Computed values

AgZnInS3 (space group Cm, no. 8) | PBEsol (remark: doubtful: it relaxed to a cell whose proportions differ from the given one's by over 8%) | volume: 22.2 A^3/atom
CuBiOTe (space group P4/nmm, no. 129) | v2-sregTM | electronic density of states near the Fermi level (within about 0.2 eV): 0.078 states/eV per atom
tetragonal zircon BVO (space group I4_1/amd, no. 141), (001) in-plane biaxial strain of +0.75% | HSE06 | lattice strain Δd/d0 of the (001) planes: -0.453 %
SrPt4Ag (space group F-43m), on the lattice of CaPt4Ag | r²SCAN | ⟨dNN⟩: 2.814 Å | mean Sr-site bond distance (CN = 16): 3.160 Å
Ti2CuAl3 (space group R-3m) | SCAN+rVV10 | net magnetization: 0.32 μ_B/atom
RbCaCO3F (space group P-6m2, no. 187) | LDA | heat of formation: -2.69 eV atom⁻¹
Cd4Cu4As3P (space group I4mm) | r²SCAN | frequency of the lowest Γ-point optical mode (negative values denote imaginary frequencies): 38.44 1/cm
nisbite (nickel diantimonide) | HSE06 | electronic density of states near the Fermi level (within about 0.2 eV): 0.344 states/eV per atom
Na2LiNbS4 (space group P-42m, no. 111) | PBEsol | heat of formation: -1.08 eV atom⁻¹
CsKH2I4 (space group I422, no. 97), at 1 GPa | CHGNet 0.3.0 (machine-learned potential) | volume: 36.5 A^3/atom
RuRh4Al5 (space group P4/m, no. 83) | MACE-MPA-0 (machine-learned potential) (remark: without LO-TO splitting) | highest Γ-point phonon frequency: 346 1/cm
Rh2PdAl (space group P4/mmm, no. 123) | HSE06 | electronic density of states near the Fermi level (within about 0.2 eV): 0.512 states/eV per atom | Fermi velocity averaged over the Fermi surface: 5.805 10⁵ m/s | Hill-averaged shear modulus GH: 81.77 GPa | polycrystalline Young's modulus (Hill): 218.6 GPa | elastic modulus C11: 302.2 GPa | elastic modulus C12: 160.0 GPa
Rb2SrCdCl6 (space group Fm-3m, no. 225) | PBEsol | theoretical band gap Eg: 4.18 eV
AgAlSO5 (space group C2/c, no. 15) | PBEsol | directionally averaged hole effective mass (harmonic mean): 3.675 m0 | Hill-averaged shear modulus GH: 34.65 GPa | polycrystalline Young's modulus (Hill): 92.99 GPa | VRH Poisson's ratio: 0.342 | polycrystalline longitudinal elastic wave velocity vl: 5.591 km s⁻¹
LiC2S2 (space group C2/m) | HSE06 (remark: doubtful: two programs disagree under PBEsol) | conventional-cell β: 101.7 degrees
MgCuAl (space group Imma, no. 74) | HSE06 | volume: 15.9 A^3/atom
LiSr2AgO4 (space group P4/mmm, no. 123), +3% [001] uniaxial strain, lateral dimensions fixed | PBEsol | frequency of the lowest Γ-point optical mode (negative values denote imaginary frequencies): 84.95 1/cm
Ba2HfS2Se2 (space group I4/mmm, no. 139) | SG4 (remark: doubtful) | directionally averaged hole effective mass (harmonic mean): 0.532 m0
Sr4As2N (space group I4/mmm) | PBEsol (remark: doubtful) | phonon-induced electrical resistivity parallel to the basal plane at room temperature: 52.96 micro-ohm cm | phonon-limited electrical resistivity ρc at room temperature: 111.7 micro-ohm cm | electron-phonon coupling parameter: 0.268 | conduction-electron mean free path at room temperature: 6.572 nm
AgZn3 (space group I4/mmm) | r²SCAN | theoretical band gap Eg: 0.00 eV [experimental value: Ag0.25Zn0.75 (alloy, P63/mmc): band gap 0 eV (a metal, no gap)]
AuAgInSn3 (space group Pmm2) | PBEsol | electronic density of states near the Fermi level (within about 0.4 eV): 0.413 states/eV per atom | highest Gamma-point phonon wavenumber of the calculated cell: 146.9 1/cm | mixing energy relative to AuAgIn4 and AuAgSn4 in the P4/mmm structure: 0.014 meV/atom
Pb5C4Ge (space group Cm, no. 8) | PBEsol | heat of formation: 1.29 eV atom⁻¹
CaZrN2 (space group R-3m, no. 166) | HSE06 | unit-cell edge length a: 3.300 Å | c-axis length: 16.77 Å | crystal density: 5.019 g/cm³ | ⟨dNN⟩: 2.308 Å | average nearest-neighbor distance around Zr (CN = 6): 2.249 Å
SnPtS3Se (space group Cm, no. 8), +3% [001] uniaxial strain, lateral dimensions fixed | rVV10 | frequency of the lowest Γ-point optical mode (negative values denote imaginary frequencies): 84.63 1/cm